Computed values

Q: What does r²SCAN+rVV10 give for Zn-Zr co-doped wurtzite AlN with 4.17% Zn and 4.17% Zr on the cation sites (σ = 0, single SQS configuration, Al44Zn2Zr2N48)?
A: The cell volume normalized per cation site is 21.23 Å³, the c/a axial ratio is 1.595 and the mean u parameter is 0.3827.

Task: estimate the DFT (r2SCAN) result for the Si_C–O_i center in 4H-silicon carbide (4H polytype, charge 0, C1 symmetry, atom: the defect's O, with 3 Si as neighbours) (remark: the structure changed as it relaxed).
Answer: on-site force constant along the stiffest axis (all other atoms fixed) 68.1 eV/Å², on-site IFC (intermediate axis, other atoms fixed) 16.9 eV/Å² and minimum principal value of the onsite force-constant tensor Φii (all other atoms clamped) 1.84 eV/Å²

Task: estimate the rev-vdW-DF2 result for the Cp-covered NiSi2(111) surface terminated by Si (slab area 1.15 × 10⁻¹⁴ cm² per cell) (remark: a forced packing, past saturation).
Answer: work function at a coverage of 6.1 per nm² 4.06 eV and layer-averaged Bader charge of the adsorbates at a surface density of 6.1 nm⁻² -0.59 e

Task: estimate the DFT (LDA) result for wurtzite Al0.75Sc0.25N doped with O (6.25% of anion sites), charge-compensated by cation vacancies (2.08% of cation sites) ((0001) film, 0% biaxial strain, one Al35Sc12N45O3 SQS, single-domain) (remark: not checked against measurements).
Answer: stress-form piezoelectric constant (e33) 2.26 C m⁻², stress-form piezoelectric constant (e31) -0.72 C m⁻², stress-form piezoelectric constant (e15) -0.29 C m⁻² and e31,eff of a substrate-clamped thin film -1.94 C m⁻²

Q: What does DFT (PBEsol) give for the anatase polymorph of TiO2 doped substitutionally with 1 Sc (for Ti) and interstitially with 1 Li per 8 formula units (stress-free, lowest-energy arrangement identified) (remark: the same calculation in r2SCAN+rVV10 missed its lab check; these methods wrongly put other TiO2 phases below rutile)?
A: The energy relative to rutile is -81.4 meV per formula unit.

Q: What does hybrid DFT (HSE06) give for a vanadium atom occupying a Si lattice site in alpha-quartz silica in P3221, No. 154 (charge 0, spin 1/2, about C2 symmetry, nucleus: O with 2 Si at 1.61 to 1.62 Å, 3.55 Å from the atom with the most spin, mean of 2 alike)?
A: The oxygen-17 hyperfine interaction tensor eigenvalue closest to zero is -0.52 MHz, the ¹⁷O A-tensor eigenvalue of intermediate magnitude is -0.60 MHz, the ¹⁷O HFC principal value Aii (greatest in magnitude) is -1.42 MHz and the core spin-polarisation contribution to A_iso(¹⁷O) is 0.03 MHz.

Q: What does ωB97X-D3(BJ) give for gaseous InMe2(NC4H8) (name: dimethyl(pyrrolidino)indium)?
A: The centre-to-ligand In–C distance is 2.138 Å, the d(In–N) is 2.019 Å, the C–In–C interatomic angle is 133 degrees and the C–In–N angle is 113 degrees.

Task: estimate the r²SCAN+rVV10 result for the wurtzite polymorph of AlN ((0001) film, +2% epitaxial strain) (remark: not checked against measurements).
Answer: ε11^S (static, ⊥ c) 8.11 and static k value along c at fixed strain 9.54